With DFT (PBEsol), we obtain for FeBaGeO6 (P312) a volume of 13.5 Å3/atom.
Calculations on PNO2Cl6 (C2/m) with rev-vdW-DF2 yield a volume of 20.9 Å3/atom.